DFT results

When low-density amorphous InGaZnO4 (mass density 5.53 g/cm³) containing an O_i defect (at a site where it rests at charge 0 as a peroxide ion, with O bonded to Zn at 2.00 Å, In at 2.16 Å, and O bonded to Zn at 2.06 Å, Zn at 2.11 Å, In at 2.28 Å) is calculated with DD-PBE0 (remark: a learned potential made the glass; not checked against measurements, and a related check on crystals missed; a single hole may be bound too weakly; one site in one model), the transition level below conduction band (0/-1) is 0.93 eV and the transition level above valence band (0/-1) is 2.74 eV.